First-principles data

crystal, system, theory, remark, "free energy of reaction (each gas at 1 bar, 25 °C) [eV]", "free energy of reaction (each gas at 1 bar, 400 °C) [eV]", "free energy of reaction (each gas at 1 bar, 900 °C) [eV]"
Si-rich a-SiN:H with 13 at.% H (Si₅₂N₅₆H₁₆ model), "reaction Si-Si + H2 → Si-H + H-Si of one molecule with one Si-Si bond, at one 2.6 Å bond selected for low transition-state energy, attacked Si coordinated by 2 N and 2 Si, leaving Si by 1 N and 3 Si, its other bonds at 109°, 112° and 126° to the breaking bond", r2SCAN+rVV10, this method missed its lab check on reaction energies; the glass is a bond-switching model, 0.39, 0.90, 1.59
non-crystalline CaMgSi₂O₆, "reaction Mg-O + HF → Mg-F + H-O of one molecule with one Mg-O bond, cleavage of one 1.9 Å bond chosen for a low-lying transition state, between an attacked Mg bonded to 4 O and a leaving O bonded to 1 Si and 1 Mg with a bond angle of 141°", r2SCAN+rVV10, this method missed its lab check on reaction energies; a learned potential made the glass; other bonds change too; the search is unsure in glasses with a metal; the molecule falls apart with no barrier; the attacked bond doesn't fully break, -0.72, -0.13, 0.63